First-principles data

Task: estimate the optB88-vdW//rev-vdW-DF2 result for TiNBr_ad → TiN_ad + Br_ad on the (100) facet of TiN terminated by both N and Ti (remark: the same calculation in rev-vdW-DF2 missed its lab check).
Answer: activation barrier from the adsorbed reactant 1.03 eV

Q: What does r²SCAN+rVV10 give for wurtzite AlN alloyed with Mg and Ta at 16.7% and 8.33% of the cation sites, respectively ((0001) film, εxx = εyy = +3%, single SQS cell (Al36Mg8Ta4N48), single ferroelectric domain)?
A: The clamped-ion piezoelectric constant e33 is -0.27 C/m², the internal-strain part of the piezoelectric constant e33 is 3.00 C/m² and the clamped-ion elastic constant C33 is 375 GPa.

Q: What does PBEsol + transition-state theory with r²SCAN vibrations give for the Y vacancy on Y-terminated CrB-type YSi(010) (ideal cut, lowest-energy termination) (remark: the same calculation in r2SCAN missed its lab check on pure metals' adatoms; this ideal face wouldn't be stable in equilibrium)?
A: The log10 of the defect's own diffusion coefficient in cm²/s at 300 °C (across [001]) is -26.7, the log10 of the surface mass-transport diffusivity δD in cm³/s at 100 °C (across [001], stoichiometric crystal) is -58.2, the log10 of the surface mass-transport diffusivity δD in cm³/s at 300 °C (across [001], stoichiometric crystal) is -41.1 and the log10 of the surface mass-transport diffusivity δD in cm³/s at 400 °C (across [001], stoichiometric crystal) is -36.4.

Task: estimate the r²SCAN result for an O atom (bonded to 2 In and 2 Zn; 2.95 Å from the defect) at an O vacancy (charge 0; the missing O was bonded to 2 In, 1 Ga and 1 Zn; nearest metals Ga at 1.6 Å, In at 1.8 Å, Zn at 2.3 Å, In at 2.7 Å and In at 3.5 Å) in amorphous In-Ga-Zn oxide (In:Ga:Zn = 5:1:6) (remark: not checked against measurements; a learned potential made the glass; with the core hole its sign may differ).
Answer: initial-state O 1s binding-energy shift (relative to its element's mean in the defect-free film) -0.32 eV and initial-state O 1s binding-energy shift (relative to the same atom without the defect) -0.17 eV

Q: What does r²SCAN+rVV10 give for the reaction Si-O + H2O → Si-OH + H-O of one molecule with one Si-O bond in fluorinated silicate glass (SiOF) containing 7 at.% F (Si36F8O68 cell) (at one 1.63 Å bond picked for a low transition state and for a low product, with the attacked Si bonded to 4 O, and the leaving O to 2 Si at an angle of 123° to the bond, at the transition state) (remark: the glass is a bond-switching model)?
A: The imaginary wavenumber with the rest of the glass held still is 657 cm-1, the distance from the attacked Si to the leaving O is 2.06 Å, the distance from the attacked Si to the molecule's O is 1.76 Å, the distance from the molecule's O to the transferred H is 1.12 Å and the distance from the leaving O to the transferred H is 1.31 Å.

Q: What does r²SCAN give for interstitial As in diamond cubic Si (Fd-3m) (in its lowest form at each charge)?
A: The relaxation volume (charge 0) is 19.7 Å³, the slope of the formation energy with tensile biaxial strain in the (001) plane (charge 0, minimum over orientations) is -151 meV/%, the slope of the formation energy with tensile biaxial strain in the (001) plane (charge 0, maximum over orientations) is -150 meV/%, the slope of the formation energy with tensile strain under uniaxial stress along [110] (charge 0, minimum over orientations) is -159 meV/% and the slope of the formation energy with tensile strain under uniaxial stress along [110] (charge 0, maximum over orientations) is 17 meV/%.

Task: estimate the LAK on r²SCAN geometries result for a Ga atom (bonded to 4 O; 3.11 Å from the defect) at an O vacancy (charge 0; the missing O was bonded to 2 In and 1 Ga; nearest metals In at 1.8 Å, In at 2.3 Å, Ga at 3.0 Å, Ga at 3.1 Å and Ga at 3.3 Å) in amorphous indium-gallium oxide (1:1 In:Ga) (remark: such values missed their lab check; a learned potential made the glass; the sign means little, as η is near 1).
Answer: quadrupole coupling C_Q of ⁷¹Ga -12.4 MHz

Q: What does HSE06 give for La on Al's site in GaAl7N8 (Cm) (an ordered alloy, on the 2a site with 4 N neighbours at a mean 1.90 Å, with the pure elements as reservoirs) (remark: a hybrid suits this metal reservoir poorly; not checked against measurements)?
A: The formation energy with Fermi level in mid gap is 3.19 eV, the most stable charge with Fermi level in mid gap is 0.00 e, the formation energy with Fermi level at valence band top (charge +1) is 2.60 eV and the formation energy with Fermi level at valence band top (charge 0) is 3.19 eV.

Task: estimate the PBEsol ΔSCF on r²SCAN geometries result for an Al atom (bonded to 3 O at 1.72 to 1.77 Å and 1 N at 1.88 Å; bonded to the added N; 2.6 Å into the amorphous Al2O3 from the electrode's outer plane) at interstitial N (1.0 Å outside the electrode's outer plane) in a stack of a-Al2O3 between two TiN(001) contacts (5.2 extra O/nm²) (remark: atoms' shifts narrowly missed their lab check; one small model of the interface; the stack has a lower, rebuilt form; includes a wider rearrangement of the stack; atoms move off their sites; the shift's zero is unsure by a few tenths of an eV; the frozen core made Al's shifts 12% off in test molecules).
Answer: core-level Al 2p binding-energy shift (relative to the mean line 3 to 5.5 Å from the metal in the amorphous Al2O3 without the defect) -0.76 eV, initial-state part of the Al 2p shift (relative to the mean line 3 to 5.5 Å from the metal in the amorphous Al2O3 without the defect) -0.47 eV and final-state (screening) part of the Al 2p shift (relative to the mean line 3 to 5.5 Å from the metal in the amorphous Al2O3 without the defect) -0.29 eV

Q: What does HSE06 give for Al_Mo in 2H-MoTe2 (P63/mmc) (remark: not converged with the cell's size; not checked against measurements)?
A: The transition level above valence band (+1/0) is 0.16 eV and the transition level below conduction band (+1/0) is 1.05 eV.

Task: estimate the r²SCAN-D4/SMD//B3LYP-D4 result for water-induced Si-C bond scission in the Si(OH)3-CH2SiH3 cluster model of SiC or SiCO in aqueous solution (+2 explicit H2O, pure H2O, associative, not the lowest path found) (remark: this method missed its lab check).
Answer: Gibbs energy barrier at 25 °C (largest rise from the reactants or any minimum reached first) 173.0 kJ/mol

Q: What does RPBE on rev-vdW-DF2 geometries give for one Sn atom on free-standing monolayer 1H-NbS2 with one S vacancy in the upper face (remark: not checked against measurements)?
A: The barrier to pass through the sheet from where it lands (from above) is 4.25 eV and the barrier to pass through the sheet from where it lands (from below) is 4.23 eV.